Task: estimate the DFT (PBE) result for Cd4Hg4TeS3Se4 in R3m.
Answer: CdHgSSe–CdHgTeSe mixing energy (R3m endmembers as reference) 7.583 meV atom⁻¹

Task: estimate the DFT (r2SCAN) result for Cd2Hg2TeSSe2 in Pm (remark: doubtful: it includes the strain energy of another functional's geometry).
Answer: CdHgSSe–CdHgTeSe mixing energy (R3m endmembers as reference) 9.041 meV atom⁻¹